amorphous In-Ga-Zn oxide (In:Ga:Zn = 1:3:6), O atom (of a hydroxyl; neighbours Zn at 1.98 Å (which has 5 O), Ga at 2.02 Å (5 O); H at 0.964 Å; 0.96 Å from the defect) at interstitial H (charge -1; as a hydroxyl; nearest metals Zn at 2.5 Å, Ga at 2.5 Å, In at 2.6 Å, Zn at 2.6 Å and Zn at 2.9 Å) | LAK ΔSCF on r2SCAN geometries (remark: a learned potential made the glass; metals trap two of the electrons, and in HSE06 such forms are almost never as stable as charge +1; includes a lasting rearrangement of the glass; without the cell's charged background, about 0.2 eV higher per unit of positive charge) | O 1s binding energy relative to the average for oxygen in the defect-free film: 0.66 eV
one Mo atom on free-standing monolayer 1T-ZrS2 with two S vacancies, one in each face and as close as they can be, at its deepest site | r2SCAN+rVV10 (remark: the spin state depends on the k-mesh) | Hirshfeld spin moment of Mo: 1.49 Bohr magnetons | total magnetization: 0 Bohr magnetons
amorphous oxide with a metal composition of In:Ga:Zn = 4:2:3, In atom (bonded to 6 O; 3.34 Å from the defect) at interstitial H (charge +1; as a hydroxyl; nearest metals Zn at 2.5 Å, In at 2.6 Å, Ga at 2.6 Å, In at 3.3 Å and Ga at 3.4 Å) | LAK on r2SCAN geometries (remark: such values missed their lab check, which had only other elements; a learned potential made the glass; includes a lasting rearrangement of the glass) | QCC C_Q for In-115: -206 MHz
gas-phase reaction Bi(NEtMe)3 + H2O → Bi(NEtMe)2(OH) + HNEtMe | transition-state theory on r2SCAN-D4//PBE0-D3(BJ) (remark: not checked against measurements; the barrier from the reactants' complex may be much higher) | log10 of the rate per molecule in s⁻¹ at a co-reactant partial pressure of 100 Pa and 200 °C: 3.4 | log10 of the rate per molecule in s⁻¹ at a co-reactant partial pressure of 100 Pa and 300 °C: 3.2 | log10 of the rate per molecule in s⁻¹ at a co-reactant partial pressure of 100 Pa and 400 °C: 3.1
clean Ru(0001), reaction RuO4 → RuO3* + O* at a full inhibitor layer of acetic acid (bound by AcOH → C2H3O2* + ½ H2; 7.6 per nm²), less one molecule per cell,, 1.57 nm² cell, gas at 10 Pa | transition-state theory on rev-vdW-DF2//r2SCAN+rVV10 (remark: not checked against measurements; its electronic state is in doubt; the product can fall back, so it assumes a further step that takes 1 s; with estimated vibrations) | log10 of the site-normalised net rate (s⁻¹) at 150 °C, parallel reactions not considered: -3.9 | log10 of the site-normalised net rate (s⁻¹) at 250 °C, parallel reactions not considered: -3.1 | log10 of the site-normalised net rate (s⁻¹) at 350 °C, parallel reactions not considered: -2.5
gaseous SiMe2F(NHSiMe3)⁺, doublet, cation of: fluorodimethyl(trimethylsilylamino)silane | ωB97X-D3(BJ) | Hirshfeld charge on the central silicon: 0.54 e | Hirshfeld partial charge on each Me ligand: 0.03 e | charge on the F atom from Hirshfeld population analysis (HPA): -0.16 e | Hirshfeld charge on the trimethylsilylamido ligand: 0.56 e | Hirshfeld spin population on the central Si atom: 0.04 | Hirshfeld fragment spin population per methyl ligand: 0.04
intermediate in the gas-phase ligand metathesis IrCl(CO)3 + AlH(CH3)2 → IrH(CO)3 + Al(CH3)2Cl, singlet, with both the old and the new bonds, off the path | r2SCAN-D4//ωB97X-D3(BJ) (remark: not checked against measurements) | H − H(separated reactants) at 298 K: -176.4 kJ/mol
neutral Kr atom interacting with a neutral Te atom in vacuum, lowest electronic state found, relative to the separate atoms | scalar-relativistic CCSD(T) (remark: not checked against measurements) | E_int at R = 0.9 Å: 363.3 eV | E_int at R = 1 Å: 236.8 eV | E_int at R = 1.1 Å: 159.6 eV | E_int at R = 1.2 Å: 109.8 eV | E_int at R = 1.3 Å: 76.13 eV | E_int at R = 1.4 Å: 52.74 eV